{"compound": "Pb3Sn2SeTe4", "space_group": "Imm2", "method": "DFT (r2SCAN)", "average volume per atom [Å^3/atom]": 33.1}
{"compound": "BaHOI", "space_group": "Pnma", "system": "calcium at the barium position, 1 in 8", "method": "optB86b-vdW", "calculated largest energy gap near the Fermi level [eV]": 3.875, "calculated gap between the highest occupied and lowest unoccupied levels [eV]": 3.875}
{"compound": "Ru4Ni3", "space_group": "C2/m", "method": "MVS", "calculated bandgap [eV]": 0.00}
{"compound": "(110) BaAu2Si surface", "space_group": "I41/amd", "system": "3.8 Å film", "method": "hybrid DFT (HSE06)", "calculated bandgap [eV]": 0.50}
{"compound": "WTi3C4", "space_group": "I4/mmm", "system": "Re substituting for W, 1 in 4", "method": "DFT (LDA)", "electronic density of states near the Fermi level (within about 0.4 eV) [states/eV per atom]": 0.299}
{"compound": "MgZr6Bi2", "space_group": "P31m", "system": "neutral magnesium self-interstitial, 27-atom cell, from the pure elements", "method": "DFT (r2SCAN)", "formation energy E_f [eV]": 3.09}
{"compound": "MgHg2ZnTe4", "space_group": "R3m", "system": "(11-20) surface, 11.3 Å film", "method": "DFT (r2SCAN)", "electron affinity (EA) [eV]": 4.06}
{"compound": "Sr2In", "space_group": "P31m", "method": "DFT (r2SCAN)", "a-axis length [Å]": 9.581, "c-axis length [Å]": 4.559}